DFT results

When WTiCrC3 in P-6m2 (P-6m2 order with 14% unlike pairs) is calculated with HSE06 (remark: doubtful: it includes the strain energy of another functional's geometry), the ΔE relative to the P3m1 configuration is -3.924 meV per atom. We ran HSE06 on titanium aluminum nitride (TiAlN2) in Pmma (remark: doubtful: it includes the strain energy of another functional's geometry) and found that its ΔE relative to the P3m1 configuration is -47.20 meV per atom.